## Pt6InAl (No. 123)
SevenNet-0 (machine-learned potential) results
bulk modulus B: 204 GPa